Computed values

Task: estimate the GGA-PBE result for a neutral H interstitial in wurtzite ZnS [P63mc] (under -0.5% of biaxial strain in the (0001) plane, 36-atom cell).
Answer: largest shift of a host atom 0.531 Å